BAs (F-43m) with S on 6.25% of the As sites (2.3×10²¹ cm⁻³), periodic array of neutral dopants, at the undoped r2SCAN lattice, no spin-orbit coupling; TASK on r2SCAN geometries (remark: not checked against measurements); EV(doped) − EV(undoped) with the host cores aligned: -0.185 eV; unfolded weight at the valence band edge Ev: 97 %; VBM weight on S: 2.5 %; ΔEC on doping (host-core aligned): -0.195 eV; spectral weight retained by the conduction band edge: 96 %; S contribution to the conduction band minimum: 7.9 %
γ-InSe (R3m) with Cl on 3.12% of the Se sites (5.3×10²⁰ cm⁻³), bulk layered crystal, periodic array of neutral dopants, site beside 3 In (in its layer's upper half, along z), at the undoped r2SCAN+rVV10 lattice, no spin-orbit coupling; r2SCAN on r2SCAN+rVV10 geometries (remark: not checked against measurements); EV(doped) − EV(undoped) with the host cores aligned: -0.055 eV; unfolded weight at the valence band edge Ev: 97 %; VBM weight on Cl: 0.6 %; ΔEC on doping (host-core aligned): -0.084 eV; spectral weight retained by the conduction band edge: 97 %; Cl contribution to the conduction band minimum: 1.4 %